compound	symmetry	theory	resistivity–mean free path product along the worst axis [×10⁻¹⁶ Ω m²]
ScPt2Ga	P63/mmc	DFT-r2SCAN	17.1